First-principles data

interstitial Ga near the interface of amorphous SiO2 on amorphous InGaZnO4 (model 2), 0.5 Å into the amorphous InGaZnO4 from interface 2, bonded to 5 O at charge +3, bonded to 1 In + 3 O at charge +1
functional: DFT (r2SCAN)
remark: one site in one model; one charge is only metastable; includes a wider rearrangement of the stack; the defect moves or rebonds away from this site; not converged with the cell's size; its depth differs with its charge; the same calculation in HSE06 missed its lab check
+3/+2 trap level above the valence band edge of amorphous InGaZnO4: 2.93 eV